Computed values

When the fcc Ir Σ9 (114)[1$\bar{1}$0] symmetrical tilt grain boundary containing C (0.8 solutes per nm² of boundary) is calculated with RPBE (remark: the same calculation in r2SCAN missed its lab check; a lower structure may exist), the min. E$_{seg}$, E(most stable segregation site) − E(most stable site in bulk Ir) is -1.55 eV.